First-principles data

rev-vdW-DF2 gives the band of the O-H stretch of hydrogen-bonded OH bonded to Hf (one mode per cell) at the reacting site after the step O-Hf(C5H5)(NMe2)(OH)* + H2O → O-Hf(C5H5)(OH)2* + HNMe2 (earlier: HfCp(NMe2)3 binds at O-H and loses NMe2 as HNMe2, then H2O replaces the grafted group's NMe2 with OH, releasing HNMe2) on α-cristobalite SiO$_2$(101) surface with 4.9 single silanol groups per nm² (1.6 nm² cell) (remark: such values missed their lab check in r2SCAN+rVV10; the product may have lower forms) a harmonic vibrational wavenumber ν̃ of 3537 cm-1.